Computed values

[HSE] Cu3Au-type Ni3Sn, biaxial ε_∥ = +1.5%, (001) plane (remark: without LO-TO splitting): highest-frequency Γ mode without LO–TO splitting = 254 cm⁻¹